Computed values

rhombohedral BiSbSTe$_{2}$ [R3m, rhombohedral], free-standing 2D crystal, 1 monolayer / r2SCAN+rVV10 / hole mass (harmonic mean over directions) 0.292 m_e